{"formula": "Ga2AlBP4", "sg": "P3m1, No. 156", "case": "Si dopant on a P site (Si_P) (next to 1 Al and 3 Ga), 1 out of 16", "xc": "LDA", "remark": "doubtful: it includes the strain energy of another functional's geometry", "substitution energy [eV]": 1.74}
{"formula": "TiTa2WN4", "sg": "P3m1", "case": "Nb substituting for Ta (site 1 of 2), 1 in 8", "xc": "HSE06", "substitution energy [eV]": -0.06}
{"formula": "A15 Mo3Al", "sg": "Pm-3n", "case": "As substituting for Mo, 1 in 24", "xc": "HSE06", "substitution energy [eV]": 1.83}
{"formula": "ZrNi2Si3", "sg": "C2/m, No. 12", "case": "Sb dopant on a Si site (Sb_Si) (5-fold site), 1 out of 24", "xc": "PBEsol", "substitution energy [eV]": 1.43}
{"formula": "Co2AlSi2", "sg": "P-3m1, No. 164", "case": "As dopant on an Al site (As_Al), 1 out of 6", "xc": "PET-MAD-S 1.6 (machine-learned potential)", "substitution energy [eV]": 1.56}
{"formula": "Ga6PAs5", "sg": "P31m, No. 157", "case": "Sn dopant on an As site (Sn_As) (site 2 of 2), 1 out of 15", "xc": "PBEsol", "remark": "doubtful", "substitution energy [eV]": 1.48}
{"formula": "Cu2ZnSnS4", "sg": "I-4", "case": "Hf substituting for Zn, 1 in 5", "xc": "r²SCAN", "substitution energy [eV]": 0.03}
{"formula": "CaGa4O7", "sg": "C2/c, No. 15", "case": "Hg dopant on a Ga site (Hg_Ga) (site 2 of 2), 1 out of 8", "xc": "MACE-MPA-0+D3(BJ) (machine-learned potential)", "substitution energy [eV]": 5.46}
{"formula": "YSeF", "sg": "P2_1/m, No. 11", "case": "P dopant on a Se site (P_Se) (site 4 of 4), 1 out of 16", "xc": "r²SCAN", "substitution energy [eV]": 3.10}
{"formula": "As2Te3", "sg": "P-1, No. 2", "case": "S dopant on an As site (S_As), 1 out of 18", "xc": "LDA", "substitution energy [eV]": 0.75}
{"formula": "Ga4P3Sb", "sg": "Amm2, No. 38", "case": "Te dopant on a Sb site (Te_Sb), 1 out of 4", "xc": "r²SCAN", "substitution energy [eV]": 0.42}
{"formula": "Sr2Au2Ge3", "sg": "P2_1/m, No. 11", "case": "As dopant on a Ge site (As_Ge) (9-fold site), 1 out of 12", "xc": "PBEsol", "substitution energy [eV]": -0.32}